DFT results

When Si substituted on one Ti lattice site 0.4 Å below the mixed-terminated (Si/Ti) TiSi(210) surface (setting with a > c > b) is calculated with r2SCAN+rVV10 on rescaled rev-vdW-DF2 geometries (remark: the same calculation in rev-vdW-DF2 missed its lab check on pure metals), the Si-for-Ti substitution energy vs. solid silicon and titanium is 2.30 eV and the segregation energy relative to the equivalent site 5.1 Å below the surface (negative if this site is favored) is -2.01 eV.